At the sX-LDA level, GeSbSe$_{3}$ (#148) (-0.5% [1$\bar{1}$00] uniaxial strain) shows a calculated band gap of 0.38 eV.